Computed values

DFT (r2SCAN) gives the (001) surface plane of ZrSnTe [#129] a surface energy per unit area of 0.36 J/m^2.
r²SCAN+rVV10 gives the (100) surface plane of ThO [#225] a surface energy per unit area of 1.52 J/m^2.